Calculated properties

When NiAgCu3 (#160) is calculated with DFT-LDA, the density of states within about 0.2 eV of the Fermi energy is 0.512 states/eV per atom, the electron spin polarization in an energy window around EF is -8.06 % and the maximum spin magnetic moment on a single atom is 0.128 μ_B.

We ran HSE on wolframite-type gallium tantalate (#13) (+2.4% biaxial strain in the (001) plane, other dimensions held) (remark: without LO-TO splitting) and found that its top zone-centre optical mode is 801 1/cm.